DFT results

| compound | symmetry | system | theory | remark | result |
|---|---|---|---|---|---|
| K4Cu2SbBi | Amm2 | - | r²SCAN+rVV10+SOC | - | calculated largest gap near E_F 1.006 eV; calculated energy gap between occupied and unoccupied states 1.006 eV |
| Sc3FeSi3 | C2/m, no. 12 | tantalum-for-scandium substitution (10-fold site), site fraction 1/18 | optB88-vdW | - | average DOS within approximately ±0.4 eV of the Fermi level 0.656 states/eV per atom |
| Mg2Sc2Ag3Zn | P-4m2, no. 115 | neutral silver-on-scandium antisite, 32-atom cell, chemical potentials of the pure elements | r2SCAN meta-GGA | - | defect formation energy 1.27 eV |
| V4Cr5 | I4/mmm, no. 139 | (110) surface, slab thickness = 18.3 Å | r²SCAN+rVV10 | - | average DOS within approximately ±0.2 eV of the Fermi level 0.817 states/eV per atom |
| Nb3Au2 | I4/mmm, no. 139 | titanium-for-niobium substitution (next to 2 Au and 12 Nb), site fraction 1/15 | TM | doubtful: it includes the strain energy of another functional's geometry | substitution energy 0.17 eV |
| W2Pt4Ni3 | - | (100) film, about 8 Å thick (on the ordered crystal's own axes), with Co for the outermost Ni | HSE06 hybrid DFT | - | calculated band gap 0.00 eV |
| Ba8As4SeS | F-43m, no. 216 | - | SCAN0 | doubtful: it includes the strain energy of another functional's geometry | energy of mixing ΔE_mix (reference states: Ba4As2S and Ba4As2Se, both in space group Fd-3m) 0.846 meV/atom |
| Ca2V2O7 | C2/m, no. 12 | (110) surface, slab thickness = 16.7 Å | MS1 | - | ionization potential (IP) 6.88 eV |
| CuInHfO4 | Pmc21, no. 26 | neutral hafnium vacancy, 28-atom cell, chemical potentials of the pure elements | r2SCAN meta-GGA | doubtful | defect formation energy 9.13 eV |
| Ta2W2MoSi10 | Fmm2 | neutral W vacancy (site 1 of 2), 45-atom cell, from the pure elements | DFT (PBEsol) | - | defect formation energy 4.05 eV |
| K2IrCl2Br4 | C2/m | (110) surface, 11.5 Å film | r2SCAN meta-GGA | - | spin polarisation of the electronic states near the Fermi level -91.57 %; largest atomic spin magnetic moment 0.592 μ_B |
| Ca2BiAs | P4/mmm, no. 123 | (110) surface, slab thickness = 10.0 Å | HSEsol | doubtful | average DOS within approximately ±0.2 eV of the Fermi level 0.643 states/eV per atom |
| Ag2SiS3 | Cc, no. 9 | zinc-for-silver substitution (site 1 of 2), site fraction 1/12 | DFT (PBEsol) | - | a-axis lattice constant 6.502 Å; cell length b 11.84 Å; c-axis lattice parameter 6.670 Å; mean dopant-site bond length (CN = 4) 2.347 Å; per-atom volume change ΔV/V_0 0.097 % |
| Al6PAs5 | C2, no. 5 | - | DFT (PBEsol) | - | bulk modulus 75 GPa |
| ordered NbW0.5Mo0.5 | - | (110)-oriented slab, film thickness ~9 Å | DFT (PBEsol) | - | electron work function 4.60 eV |
| CaSiN2 | I-42d, no. 122 | (110) surface, slab thickness = 9.2 Å | MS1 | doubtful: it includes the strain energy of another functional's geometry | surface formation energy 1.50 J/m² |
| MnCo3Al2 | P4/mmm, no. 123 | - | PET-OMat-S (machine-learned potential) | - | E_form -0.42 eV/atom |
| Zn2TiO4 | P4322, no. 95 | gallium-for-titanium substitution, site fraction 1/4 | DFT-LDA | doubtful | total magnetic moment per cell 0.106 μ_B; largest atomic spin magnetic moment 0.022 μ_B |
| HfZrNb2Sn2 | Fmm2 | - | r2SCAN meta-GGA | - | average DOS within approximately ±0.4 eV of the Fermi level 0.552 states/eV per atom; Voigt–Reuss–Hill shear modulus 45.31 GPa; E_Hill 122.0 GPa; ν_H 0.347; polycrystalline longitudinal sound velocity 4.606 km/s; v_t (polycrystal) 2.231 km/s |
| FrKScAgCl6 | F-43m, no. 216 | - | DFT (PBEsol) | doubtful: the cell and its end members may not have kept one structure | energy of mixing ΔE_mix (reference states: Fr2ScAgCl6 and K2ScAgCl6, both in space group Fm-3m) 1.841 meV/atom |
| Ta8Rh2GaSn | P422 | - | optB88-vdW | - | average DOS within approximately ±0.4 eV of the Fermi level 0.880 states/eV per atom |
| Sc3VRu4 | R-3m, no. 166 | titanium-for-vanadium substitution, site fraction 1/4 | HSE06 hybrid DFT | - | substitution energy -0.72 eV |
| KNa2P | Pmmn, no. 59 | (100) surface, slab thickness = 4.9 Å | HSE06 hybrid DFT | - | ionization potential (IP) 2.74 eV |
| Cs2TaBr6 | P-3m1 | (0001) surface, 12.5 Å film | HSE06 hybrid DFT | doubtful: it includes the strain energy of another functional's geometry | surface formation energy 0.02 J/m² |